Simulation summary

low-cristobalite SiO₂(101) with 4.9 F per nm², ligand transfer F* + BCl3 → Cl* + BFCl2, which hands Cl to a top Si atom (originally bonded to 3 O and 1 F), 1.63 nm² surface cell | r2SCAN+rVV10 | Bader charge of the reacting Si atom at the transition state 3.31 e | Bader charge of the reacting F atom at the transition state -0.88 e | Bader charge of the reacting B atom at the transition state 2.17 e | Bader charge of the reacting Cl atom at the transition state -0.67 e